DFT results

Calculations on KLu2FeO6 in R-3 with DFT (r2SCAN) yield a net spin moment of 0.30 μ_B/atom. With r²SCAN+rVV10, we obtain for cubic Mn-Ru-Bi compound MnRu₂Bi in Fm3̄m (lattice fixed to that of MnRu₂Sb) a net spin moment of 1.03 μ_B/atom.